DFT results

We ran r²SCAN+rVV10 on RbRhNpS3 (#11) and found that its magnitude of the Rh spin magnetic moment with spin-orbit coupling is 0.24 μB and its magnitude of the Np spin magnetic moment with spin-orbit coupling is 2.97 μB.
We ran r²SCAN on NaPt(SO4)2 (#12) and found that its magnitude of the Pt spin magnetic moment with spin-orbit coupling is 0.53 μB.
We ran r²SCAN on HfTiAu6 (#12) and found that its magnitude of the Ti spin magnetic moment with spin-orbit coupling is 0.63 μB.
When Bi3AmS6 (P21/m) is calculated with r²SCAN+rVV10, the magnitude of the Am spin magnetic moment with spin-orbit coupling is 5.68 μB and the total spin moment M_spin with spin–orbit coupling (SOC) is 5.83 μB per formula unit.